Simulation summary

monoclinic P21/c Hf0.5Zr0.5O2 with 12.5% cation-site Er doping and 3.12% of O sites vacant for charge compensation, σ = 0, single SQS configuration, Hf14Zr14Er4O62 by LDA (remark: not checked against measurements) => mean optical permittivity 4.98
t-ZrO2:Gd (P42/nmc) with 6.25% Gd on the cation sublattice and 1.56% charge-compensating V_O on the O sublattice, σ = 0, single SQS configuration, Zr30Gd2O63 by PBEsol (remark: not checked against measurements) => mean optical permittivity 5.52
P42/nmc-phase Hf0.5Zr0.5O2 (tetragonal), epitaxial constraint: polar phase (101), biaxial strain -3%, orientation of lowest energy for this phase, 1 SQS, Hf16Zr16O64 by PBEsol (remark: not checked against measurements) => mean optical permittivity 5.36
monoclinic P21/c Hf0.5Zr0.5O2 with 6.25% cation-site Cd doping and 3.12% of O sites vacant for charge compensation, σ = 0, single SQS configuration, Hf15Zr15Cd2O62 by LDA (remark: not checked against measurements) => mean optical permittivity 5.08
monoclinic (P21/c) Hf0.5Zr0.5O2 with Ti on 9.38% of the cation sites, stress-free, one quasi-random Zr15Hf14Ti3O64 cell by PBEsol (remark: not checked against measurements) => mean optical permittivity 5.33
t-HfO2:Y (P42/nmc) with 6.25% Y on the cation sublattice and 1.56% charge-compensating V_O on the O sublattice, epitaxial constraint: polar phase (001), biaxial strain -3%, orientation of lowest energy for this phase, 1 SQS, Hf30Y2O63 by PBEsol (remark: not checked against measurements) => mean optical permittivity 5.13
tetragonal (P42/nmc) ZrO2 with La on 3.12% of the cation sites and Ta on 3.12% of the cation sites, stress-free, one quasi-random Zr30LaTaO64 cell by r2SCAN (remark: not checked against measurements) => mean optical permittivity 5.06
monoclinic (P21/c) ZrO2 with Y on 12.5% of cation sites and F on 6.25% of anion sites, σ = 0, single SQS configuration, Zr28Y4O60F4 by PBEsol (remark: not checked against measurements) => mean optical permittivity 5.01
monoclinic (P21/c) HfO2 with Gd on 6.25% and Si on 3.12% of cation sites and compensating vacancies on 1.56% of O sites, σ = 0, single SQS configuration, Hf29Gd2SiO63 by HSE06 (remark: not checked against measurements) => mean optical permittivity 4.17
6.25 cat.% Ge-doped tetragonal ZrO2 (P42/nmc) with 1.56% uncompensated O vacancies per O site, σ = 0, single SQS configuration, Zr30Ge2O63 by PBEsol (remark: not checked against measurements) => mean optical permittivity 5.60
monoclinic P21/c HfO2 co-doped with Lu (6.25%) and Ta (6.25%) on the cation sublattice, σ = 0, single SQS configuration, Hf28Lu2Ta2O64 by r2SCAN (remark: not checked against measurements) => mean optical permittivity 4.58
polar orthorhombic (Pca21) ZrO2 with Se on 1.56% of the anion sites, Zr32O63Se cell at its equilibrium lattice parameters by HSE06 (remark: not checked against measurements) => mean optical permittivity 4.82
polar Pca2₁ phase of HfO2 with 50 cat.% Zr, σ = 0, single SQS configuration, Hf16Zr16O64 by r2SCAN+rVV10 (remark: not checked against measurements) => mean optical permittivity 4.90
polar orthorhombic (Pca21) Hf0.5Zr0.5O2 with N on 1.56% of the anion sites and F on 1.56% of the anion sites, σ = 0, single SQS configuration, Hf16Zr16O62NF by PBEsol (remark: not checked against measurements) => mean optical permittivity 5.34
HfO2 with the monoclinic P21/c structure and 18.8% cationic substitution by Ti, σ = 0, single SQS configuration, Hf26Ti6O64 by r2SCAN (remark: not checked against measurements) => mean optical permittivity 4.90
tetragonal (P42/nmc) ZrO2 with Al on 6.25% of the cation sites and compensating vacancies on 1.56% of the O sites, clamped to the polar phase's (111) plane at +2% biaxial strain, in its own lowest orientation, one quasi-random Zr30Al2O63 cell by r2SCAN (remark: not checked against measurements; the tetragonal cell is distorted, and is tetragonal only on average) => mean optical permittivity 4.89
monoclinic (P21/c) HfO2 with La on 6.25% and Sc on 6.25% of cation sites and compensating vacancies on 3.12% of O sites, σ = 0, single SQS configuration, Hf28La2Sc2O62 by r2SCAN+rVV10 (remark: not checked against measurements) => mean optical permittivity 4.53
monoclinic (P21/c) Hf0.5Zr0.5O2 with Y on 6.25% of cation sites and F on 3.12% of anion sites, σ = 0, single SQS configuration, Hf15Zr15Y2O62F2 by LDA (remark: not checked against measurements) => mean optical permittivity 5.01
ZrO2:Mn (Pca2₁, 3.12% cation-site substitution, 1.56% of O sites vacant for charge balance), σ = 0, single SQS configuration, Zr31MnO63 by PBEsol (remark: not checked against measurements) => mean optical permittivity 5.53
polar orthorhombic (Pca21) HfO2 with Sm on 6.25% of the cation sites and compensating vacancies on 1.56% of the O sites, stress-free, one quasi-random Hf30Sm2O63 cell by r2SCAN (remark: not checked against measurements) => mean optical permittivity 4.67
P42/nmc-phase Hf0.5Zr0.5O2 with 6.25% La and 6.25% Sc cation substitution, compensated by vacancies on 3.12% of the O sites, σ = 0, single SQS configuration, Hf14Zr14La2Sc2O62 by HSE06 (remark: not checked against measurements; the tetragonal cell is distorted, and is tetragonal only on average) => mean optical permittivity 4.50
monoclinic (P21/c) ZrO2 with Gd on 12.5% of the cation sites and Ta on 12.5% of the cation sites, stress-free, one quasi-random Zr24Gd4Ta4O64 cell by r2SCAN (remark: not checked against measurements) => mean optical permittivity 4.87
Hf0.5Zr0.5O2 in the tetragonal P42/nmc phase with 6.25% lanthanum and 6.25% tantalum substitution on the cation sublattice, σ = 0, single SQS configuration, Hf14Zr14La2Ta2O64 by LDA (remark: not checked against measurements) => mean optical permittivity 5.42
t-ZrO2:Sr (P42/nmc) with 3.12% Sr on the cation sublattice and 1.56% charge-compensating V_O on the O sublattice, epitaxial constraint: polar phase (001), biaxial strain +1%, orientation of lowest energy for this phase, 1 SQS, Zr31SrO63 by LDA (remark: not checked against measurements; the tetragonal cell is distorted, and is tetragonal only on average) => mean optical permittivity 5.41
P42/nmc-phase ZrO2 with 12.5% Gd and 6.25% Ti cation substitution, compensated by vacancies on 3.12% of the O sites, σ = 0, single SQS configuration, Zr26Gd4Ti2O62 by PBEsol (remark: not checked against measurements; the tetragonal cell is distorted, and is tetragonal only on average; the cell is held, and may deform if free) => mean optical permittivity 5.48
tetragonal (P42/nmc) Hf0.5Zr0.5O2 with Ba on 3.12% of the cation sites and compensating vacancies on 1.56% of the O sites, clamped to the polar phase's (111) plane at +2% biaxial strain, in its own lowest orientation, one quasi-random Zr16Hf15BaO63 cell by LDA (remark: not checked against measurements; the tetragonal cell is distorted, and is tetragonal only on average) => mean optical permittivity 5.30
sub-stoichiometric tetragonal HfO2 (P42/nmc) with 3.12% uncompensated vacancies on O sites, sharing the in-plane lattice of the polar phase's (001) film at -2% biaxial strain, in the orientation where its own energy is lowest, Hf32O62 computational cell by PBEsol (remark: not checked against measurements) => mean optical permittivity 5.59
monoclinic (P21/c) HfO2 with Sb on 18.8% of the cation sites and compensating vacancies on 4.69% of the O sites, stress-free, one quasi-random Hf26Sb6O61 cell by r2SCAN+rVV10 (remark: not checked against measurements) => mean optical permittivity 4.87
polar orthorhombic (space group No. 29) Hf0.5Zr0.5O2 co-substituted with Ga (6.25% of cation sites) and Sc (6.25% of cation sites) plus compensating O-site vacancies (3.12% of O sites), σ = 0, single SQS configuration, Hf14Zr14Ga2Sc2O62 by LDA (remark: not checked against measurements; a more distorted form of the stress-free polar phase is lower) => mean optical permittivity 5.21
polar orthorhombic (Pca21) Hf0.5Zr0.5O2 with Bi on 18.8% of the cation sites and compensating vacancies on 4.69% of the O sites, stress-free, one quasi-random Hf13Zr13Bi6O61 cell by r2SCAN (remark: not checked against measurements) => mean optical permittivity 5.13
Ce-doped t-Hf0.25Zr0.75O2 (P42/nmc, 3.12% Ce on cation sites), σ = 0, single SQS configuration, Zr24Hf7CeO64 by r2SCAN+rVV10 (remark: not checked against measurements) => mean optical permittivity 5.10
P42/nmc-phase HfO2 (tetragonal), εxx = εyy = 0% referred to the polar phase's (001) plane, this phase's own lowest-energy orientation by PBEsol (remark: not checked against measurements) => mean optical permittivity 5.16